Computed values

- AlNi4(001) slab (I4/m), 3.5 Å thick: MVS work function Φ 4.85 eV